DFT results

Q: What does dielectric-dependent range-separated hybrid r²SCAN give for a single O atom adsorbed on a suspended 2H-WS2 monolayer?
A: The most stable charge state for E_F at midgap is 0.00 e and the single stable charge state is 0.00 e.

Task: estimate the dielectric-dependent range-separated hybrid r²SCAN result for V replacing Mo in isolated single-layer 2H-MoSe2.
Answer: most stable charge state for E_F at midgap -1 e, most positive stable charge state 1 e and minimum stable defect charge q_min -1 e